HSE06 hybrid DFT predicts that Ge replacing Ga, plus added H, near the interface of an amorphous Al₂O₃ layer on amorphous InGa₃Zn₂O₈ (2.1 Å into the amorphous InGa3Zn2O8 from interface 1) (remark: one site in one model; one charge is only metastable; the glass itself may hold the carrier; includes a wider rearrangement of the stack; this method missed its lab check) has an E_t − E_v (+2/+1), a-InGa₃Zn₂O₈ of 3.73 eV and an E_t − E_v (+2/0), a-InGa₃Zn₂O₈ of 2.94 eV.